Computed values

Formula & System & Theory & Remark & log10 of the site-normalized net reaction rate in s⁻¹ at 150 °C, with competing channels neglected & log10 of the site-normalized net reaction rate in s⁻¹ at 250 °C, with competing channels neglected & log10 of the site-normalized net reaction rate in s⁻¹ at 350 °C, with competing channels neglected \\
\hline
clean ruthenium (0001) surface & reaction [C3H5O]* + Ru(tmm)(CO)3 → [C3H5O]Ru(tmm)(CO)2* + CO (Ru(tmm)(CO)3 = tricarbonyl(trimethylenemethane)ruthenium) at a full inhibitor layer of acetone (bound by acetone → C3H5O* + ½ H2; 4.4 per nm²), A = 1.57 nm², P = 10 Pa & transition-state theory on rev-vdW-DF2//r²SCAN+rVV10 & not checked against measurements; from a constrained structure, not a true saddle; the final products' energy is unknown; with estimated vibrations & -22.0 & -18.0 & -15.3 \\
amorphous SiO2 with 4.1 OH per 100 Å² of surface & reaction O-H* + HfCl4 → O-HfCl3* + HCl at a full inhibitor layer of (tert-butyl)(dimethylamino)dimethylsilane (bound by SiMe2(tBu)(NMe2) + H* → SiC6H15* + C2H7N; 2.1 per nm²), A = 1.45 nm², P = 10 Pa & transition-state theory on r²SCAN+rVV10 & not checked against measurements; one patch of a glass that a learned potential made; the slab has a lower form; with estimated vibrations & -0.9 & -0.9 & -0.8 \\
clean molybdenum (110) surface & reaction [C5H7O2]* + Ru(tmm)(CO)3 → [C5H7O2]Ru(tmm)(CO)2* + CO (Ru(tmm)(CO)3 = tricarbonyl(trimethylenemethane)ruthenium) at a full inhibitor layer of acetylacetone (enol) (bound by Hacac → C5H7O2* + ½ H2; 3.3 per nm²), less one molecule per cell,, A = 1.54 nm², P = 10 Pa & transition-state theory on r²SCAN+rVV10 & not checked against measurements; from a constrained structure, not a true saddle; the constraint may raise the top; with estimated vibrations & -7.7 & -6.8 & -6.1 \\
clean tungsten (110) surface & reaction [C4H11O3Si]H* + Hf(NMe2)4 → [C4H11O3Si]Hf(NMe2)3* + HNMe2 (Hf(NMe2)4 = tetrakis(dimethylamido)hafnium) at a full inhibitor layer of butyltrihydroxysilane (bound by Si(nBu)(OH)3 → SiC4H11O3* + ½ H2; 5.4 per nm²), A = 1.48 nm², P = 10 Pa & transition-state theory on rev-vdW-DF2//r²SCAN+rVV10 & not checked against measurements; from a constrained structure, not a true saddle; the final products' energy is unknown; with estimated vibrations & -47.4 & -39.7 & -34.4 \\